{"compound": "thermal ALD of CoAl on Al/Co-terminated CoAl(110) from CoCp2, then Al(CH3)2Cl, then H2", "system": "doses: 10 Pa for 2 s then 100 Pa for 10 s then 100 Pa for 10 s, with 5 s purges", "method": "a mean-field microkinetic model on r2SCAN+rVV10//rev-vdW-DF2 (worse than guessing on published processes)", "remark": "this model missed its lab check; the model has no sink for the precursor's carbon, so any that stays limits growth; the slab's lower magnetic state isn't used; self-limited growth, with solid C favoured", "net Al GPC at 400 °C [atoms/nm²]": 2.4, "net Co GPC at 400 °C [atoms/nm²]": 1.9}
{"compound": "(101) face of alpha-cristobalite SiO₂ carrying 4.9 hydroxyls per square nanometre as single silanols", "system": "O atom (in C2H8GaHfO3; bonded to H, Hf and Ga) of the adsorbed product of the step Hf-O-H* + GaMe3 → Hf-O-GaMe2* + CH4 (earlier: HfCl4 binds at O-H and loses Cl as HCl, then H2O replaces the grafted group's Cl with OH, releasing HCl (three times)), adsorbed at a surface density of 0.61 × 10¹⁴ per cm²", "method": "PBEsol ΔSCF on r2SCAN+rVV10 geometries", "remark": "its lab check passed, but had no case like this; the product may have lower forms", "oxygen 1s ionisation energy referred to the adsorbate-free surface's vacuum level after calibration against a single measured line [eV]": 538.26, "oxygen 1s core-electron binding energy shift (ΔCEBE) from the same level in the substrate [eV]": 0.32}
{"compound": "wz-ZnO with a cation-site Mg concentration of 66.7%", "system": "(0001) film, -1% biaxial strain, one Mg₃₂Zn₁₆O₄₈ SQS", "method": "LDA", "remark": "not checked against measurements", "static relative permittivity ε_r normal to c at constant strain": 6.30, "c-axis static dielectric constant, strain-clamped": 7.25}
{"compound": "H(O) substitutional point defect at the 180° domain wall with (100) wall plane in FE orthorhombic Pca2_1 Hf₀.₅Zr₀.₅O₂", "system": "with the tetragonal pattern reversed and the polar layers in register, cations ordered in planes that alternate along c, charge +1, defect at (0.25, 0.75, 0.25) of the non-polar parent's cell, 3-fold O site, one defect per 51 Å² of wall, wall moving with oxygen crossing the cation plane", "method": "PBEsol on r2SCAN+rVV10 geometries", "remark": "not checked against measurements", "domain-wall motion barrier without the defect, for the same wall area [eV]": 0.116}